Calculated properties

strontium zinc antimonide Sr2ZnSb2 (Cmc21) by r²SCAN+rVV10 -> computed minimum vertical gap between the valence and conduction bands 0.82 eV, computed band gap with SOC 0.55 eV
K2ZnSn (Cmcm) by HSE06 -> computed minimum vertical gap between the valence and conduction bands 0.96 eV, computed band gap with SOC 0.60 eV, computed Eg^dir (with SOC) 0.96 eV